DFT results

1. zinc-blende GaSb (F-43m), B on Sb's site, charge -2, no free-carrier scattering, 1e20 defects/cm³: PBEsol (partly with r²SCAN force constants) + T-matrix and Boltzmann transport (remark: the same calculation in r2SCAN missed its lab check on dopants that give free carriers; the host's gap nearly or wholly closes in this functional) lattice thermal conductivity κL at 300 K in the mass-only approximation for defect scattering 22.3 W/mK
2. GaAs (gallium(III) arsenide), F_As center, neutral, F relaxed off the site, like an interstitial beside a vacancy, 1e20 defects/cm³: PBEsol (partly with r²SCAN force constants) + T-matrix and Boltzmann transport (remark: the same calculation in r2SCAN missed its lab check) 300 K lattice thermal conductivity with phonon MFPs boundary-limited to 20 nm 4.24 W/mK, 300 K lattice thermal conductivity with phonon MFPs boundary-limited to 100 nm 7.11 W/mK, 300 K lattice thermal conductivity with phonon MFPs boundary-limited to 1000 nm 11.2 W/mK